First-principles data

An F atom (bonded to Si; F-Si 1.62 Å) of intact adsorbed SiF4 on amorphous Si3N4 with 4.3 NH2 and 4.3 NH per nm² (coverage 0.86 per nm²) was studied in HSE06 ΔSCF on r2SCAN+rVV10 geometries (remark: its lab check passed, but had no case like this; one small patch, and a learned potential made the glass; the surface is metastable, as it has a lower form; at best metastable, as a reacted form is lower), where its F 1s core-level binding energy (CLBE, from the surface's pre-adsorption vacuum level, aligned to one measured peak) equals 690.07 eV.